formula	symmetry	system	functional	remark	formation energy E_f [eV]
Ga3P2As	P3m1, no. 156	neutral interstitial gallium, 48 atoms per supercell, pure elements as reference	GGA-PBEsol	doubtful	2.45
SrAuBiSe3	P21/m, no. 11	neutral selenium vacancy (next to 2 Au), 24 atoms per supercell, pure elements as reference	GGA-PBEsol	-	1.38
ZrTaIr6	P4/mmm, no. 123	neutral iridium vacancy (site 1 of 2), 32 atoms per supercell, pure elements as reference	HSE06	doubtful: it includes the strain energy of another functional's geometry	4.01
Pb5SnTe6	P2/m, no. 10	neutral antisite tellurium on the lead sublattice (site 2 of 3), 24 atoms per supercell, pure elements as reference	vdW-DF-C09	doubtful: it includes the strain energy of another functional's geometry	1.80
V2AgO6	P-1, no. 2	neutral oxygen vacancy (site 3 of 3), 36 atoms per supercell, pure elements as reference	GGA-PBEsol	-	1.79
CsMnO6At	P312	neutral O interstitial, 27-atom cell, from the pure elements	GGA-PBEsol	doubtful: the cell isn't fully relaxed	3.22
Ga8P2As3Sb3	Pm	neutral Ga-on-P antisite (site 1 of 2), 32-atom cell, from the pure elements	LDA	doubtful: it includes the strain energy of another functional's geometry	1.30
BaAuAl6	P4/mmm	neutral Al vacancy (5-fold site), 32-atom cell, from the pure elements	GGA-PBEsol	-	1.43